trigonal As3Ga2In (P3m1), neutral antisite gallium on the arsenic sublattice (Ga_As) (site 3 of 6), 36-atom simulation cell, with respect to the elemental phases by MACE-MPA-0+D3(BJ) (machine-learned potential) => defect formation enthalpy ΔHf 1.32 eV
monoclinic GeSi7Ti4 (C2), neutral vacancy on the titanium sublattice (V_Ti) (site 3 of 3), 24-atom simulation cell, with respect to the elemental phases by MACE-MPA-0 (machine-learned potential) => defect formation enthalpy ΔHf 3.39 eV
trigonal niobium subcarbide (P-3m1), neutral vacancy on the niobium sublattice (V_Nb), in-plane strain: -1% biaxial, plane: (0001), cell size: 27 atoms, μ_Nb at the Nb-rich limit by PBEsol => defect formation enthalpy ΔHf 5.00 eV
trigonal HfSeTe (P3m1), neutral vacancy on the hafnium sublattice (V_Hf), 27-atom simulation cell, with respect to the elemental phases by MACE-MPA-0 (machine-learned potential) (remark: doubtful: it includes the strain energy of another functional's geometry) => defect formation enthalpy ΔHf 4.53 eV
SnSi5 (P21/m), neutral Si vacancy (site 3 of 5), 24-atom cell, Sn-rich by r2SCAN => defect formation enthalpy ΔHf 2.73 eV
trigonal CdHgTe6Zn4 (P3m1), neutral antisite zinc on the tellurium sublattice (Zn_Te) (site 5 of 6), 36-atom simulation cell, with respect to the elemental phases by PET-OMat-S (machine-learned potential) => defect formation enthalpy ΔHf 2.06 eV
cubic aluminium phosphide (Pa-3), neutral vacancy on the phosphorus sublattice (V_P), 32-atom host supercell, Al-rich regime by rSCAN (remark: doubtful: it includes the strain energy of another functional's geometry) => defect formation enthalpy ΔHf 2.49 eV
cubic strontium chloride, neutral vacancy on the strontium sublattice (V_Sr), 24-atom host supercell, Sr-rich regime by MACE-MPA-0 (machine-learned potential) => defect formation enthalpy ΔHf 9.79 eV
monoclinic Cd5HgS6 (Cm), neutral vacancy on the cadmium sublattice (V_Cd) (site 1 of 5), 24-atom simulation cell, with respect to the elemental phases by PBEsol => defect formation enthalpy ΔHf 3.77 eV
IrPd2NiGe2 (P-4m2), neutral Ge-on-Ir antisite, 24-atom cell, from the pure elements by LDA (remark: doubtful: it includes the strain energy of another functional's geometry) => defect formation enthalpy ΔHf 1.16 eV
TiMoN2 (P3m1), neutral Mo vacancy (site 1 of 2), 32-atom cell, from the pure elements by PET-OMat-S (machine-learned potential) => defect formation enthalpy ΔHf 1.98 eV
trigonal Ag3AsCa3P2 (P3), neutral vacancy on the phosphorus sublattice (V_P) (next to 6 Ag and 3 Ca), 27-atom simulation cell, with respect to the elemental phases by rSCAN (remark: doubtful: it includes the strain energy of another functional's geometry) => defect formation enthalpy ΔHf 2.29 eV
BiSbTe3, neutral antisite bismuth on the tellurium sublattice (Bi_Te) (next to 3 Bi and 3 Sb) in a sheet, 20-atom simulation cell, with respect to the elemental phases by MACE-MPA-0 (machine-learned potential) => defect formation enthalpy ΔHf 1.00 eV
6R-CaSi2 (R-3m), neutral Si vacancy (site 2 of 2), 24-atom cell, Ca-rich by PET-OMat-S (machine-learned potential) => defect formation enthalpy ΔHf 1.62 eV
trigonal Mo2NbS3Se3 (P3m1), neutral antisite molybdenum on the niobium sublattice (Mo_Nb), 36-atom simulation cell, with respect to the elemental phases by LDA (remark: doubtful: it includes the strain energy of another functional's geometry) => defect formation enthalpy ΔHf 0.48 eV
tetragonal IrLaSi3 (I4mm), neutral antisite iridium on the silicon sublattice (Ir_Si) (5-fold site), 25-atom simulation cell, with respect to the elemental phases by r2SCAN => defect formation enthalpy ΔHf -0.38 eV
monoclinic aluminium sulfide (Cc), neutral vacancy on the aluminum sublattice (V_Al) (site 2 of 2), 30-atom host supercell, S-rich regime by r2SCAN => defect formation enthalpy ΔHf 2.48 eV
polar orthorhombic zirconium dioxide, neutral vacancy on the zirconium sublattice (V_Zr), 24-atom host supercell, O-rich regime by MACE-MPA-0 (machine-learned potential) => defect formation enthalpy ΔHf 4.52 eV
rhombohedral Pd4Y3 (R-3), neutral nitrogen interstitial (N_i), 28-atom host supercell, Y-rich regime by LDA (remark: doubtful: it includes the strain energy of another functional's geometry) => defect formation enthalpy ΔHf -1.19 eV
rhombohedral Li2NbO6Ta (R3), neutral vacancy on the lithium sublattice (V_Li) (site 2 of 2), 40-atom simulation cell, with respect to the elemental phases by PBEsol (remark: doubtful: it includes the strain energy of another functional's geometry) => defect formation enthalpy ΔHf 5.17 eV
WAl5 (P6322), neutral Al vacancy (site 1 of 3), 48-atom cell, W-rich by MACE-MPA-0 (machine-learned potential) => defect formation enthalpy ΔHf 1.34 eV
monoclinic GeHfO8TiZr (C2), neutral vacancy on the oxygen sublattice (V_O) (next to 1 Ge), 24-atom simulation cell, with respect to the elemental phases by WC (remark: doubtful: it includes the strain energy of another functional's geometry) => defect formation enthalpy ΔHf 3.75 eV
hexagonal MnRu3 (P63/mmc), neutral antisite ruthenium on the manganese sublattice (Ru_Mn), 24-atom host supercell, Mn-rich regime by PET-OMat-S (machine-learned potential) => defect formation enthalpy ΔHf 0.11 eV
orthorhombic NbP2Ta (Imm2), neutral native phosphorus interstitial (P_i), 32-atom simulation cell, with respect to the elemental phases by r2SCAN => defect formation enthalpy ΔHf 3.73 eV